Calculated properties

Ba2LaNbO6 in C2/m, Zr-on-La substitution / r²SCAN with HSE06 band edges (remark: further charges may be stable) / double donor level (2+/+) above E_v: 1.04 eV / double donor level (2+/+) below E_c: 3.54 eV
LiNbO3-type zinc metastannate, native Zn interstitial / HSE (remark: further charges may be stable) / double donor level (2+/+) above E_v: 3.09 eV / double donor level (2+/+) below E_c: 0.05 eV / donor level (+/0) above E_v: 3.13 eV / donor level (+/0) below E_c: 0.01 eV
BeTe2Zn in Pmn2_1, F-on-Te substitution, at (0, 0.39, 0.27), Wyckoff 2a / r²SCAN+rVV10 with HSE06 band edges / transition level (+/−) above E_v: 1.23 eV / transition level (+/−) below E_c: 1.39 eV
Tm2Ti2O7 in Fd-3m, Mn on Ti's site / HSE (remark: 4f levels left out) / double acceptor level (−/2−) above E_v: 3.21 eV / double acceptor level (−/2−) below E_c: 1.20 eV
HfZrO4 in Pc, Ta on Hf's site next to a vacancy of Hf, an ordered alloy / r²SCAN (remark: the host may rearrange around Ta_Hf–v_Hf(0)) / acceptor level (0/−) above E_v: 0.98 eV
Ba2S4Ti in Pnma, native S interstitial / DD-RSH-CAM / transition level (2+/0) above E_v: 0.90 eV / transition level (2+/0) below E_c: 2.68 eV / transition level (0/2−) above E_v: 2.95 eV / transition level (0/2−) below E_c: 0.63 eV
Zr3O3N2 in Cmcm, N on O's site, site 4c at 0 0.75 0.25 / HSE (remark: further charges may be stable) / acceptor level (0/−) above E_v: 0.37 eV / acceptor level (0/−) below E_c: 3.71 eV
IGZO (InGaZnO4) in P2/m, Sn–vacancy defect pair (Sn(In)–V(Ga)), alloy with ordered site occupancy / HSE / double acceptor level (−/2−) above E_v: 1.30 eV / double acceptor level (−/2−) below E_c: 1.68 eV
Ag2BaO2 in I4_1/amd, Ag vacancy / r²SCAN with HSE06 band edges / acceptor level (0/−) above E_v: 0.47 eV / acceptor level (0/−) below E_c: 2.59 eV
CdInSbTe in R3m, Pr-on-Cd substitution / r²SCAN+rVV10 with HSE06 band edges (remark: 4f levels left out) / donor level (+/0) above E_v: 0.81 eV / donor level (+/0) below E_c: 0.00 eV
sphalerite-type cadmium telluride, Ag–As defect pair (Ag(Cd)–As(Te)) / HSE / double acceptor level (−/2−) above E_v: 0.99 eV / double acceptor level (−/2−) below E_c: 0.52 eV
diamond cubic Si in Fd-3m, Bi on Si's site next to C on Si's site / HSE / donor level (+/0) above E_v: 0.78 eV / donor level (+/0) below E_c: 0.36 eV / acceptor level (0/−) above E_v: 1.02 eV / acceptor level (0/−) below E_c: 0.13 eV